DFT results

MN15-L gives CIN (R3m) a harmonic average of the effective mass of holes over crystal directions of 1.975 m0.
DFT (PBEsol) predicts that β-trilithium nitride (P6_3/mmc) (shear strain of +4.5% between the [11-20] and [1-100] directions) has a harmonic average of the effective mass of holes over crystal directions of 1.040 m0, an energy difference ΔE with respect to the unstrained lattice of 2.164 meV per atom and a σ_shear of 1.815 GPa.
DFT (PBEsol) predicts that Si2CN4 (Aea2) (-1.5% biaxial strain in the (010) plane) has a harmonic average of the effective mass of holes over crystal directions of 2.123 m0, an energy difference ΔE with respect to the unstrained lattice of 3.173 meV per atom and a half-trace of the in-plane stress tensor (compression negative) of -2.540 GPa.
DFT-LDA gives alpha-nitrogen (N) (pressure: 0.5 GPa) (remark: doubtful) a harmonic average of the effective mass of holes over crystal directions of 5.774 m0.